[r²SCAN+SOC] LaSnSe (I4/mmm), neutral Se-on-Sn antisite, 30-atom cell: electronic DOS in a window of about ±0.4 eV centered on the Fermi energy = 0.403 states/eV per atom
[HSE06] ScHfPd6 (P63/mmc, no. 194), point defect Y(Sc), 1 in 4: electronic DOS in a window of about ±0.4 eV centered on the Fermi energy = 0.208 states/eV per atom
[r2SCAN] La2Sc2Ge2C (I4/mmm) (remark: doubtful: the average over energy may be far from the value at the Fermi level itself, and can even change the other way): electronic DOS in a window of about ±0.4 eV centered on the Fermi energy = 0.272 states/eV per atom
[r2SCAN] ordered Hf2.5Zr0.5GaO (Amm2, no. 38): electronic DOS in a window of about ±0.4 eV centered on the Fermi energy = 0.481 states/eV per atom, ΔH_mix relative to Zr3GaO (Cmcm) and Hf3GaO (Cmcm) = 2.638 meV/atom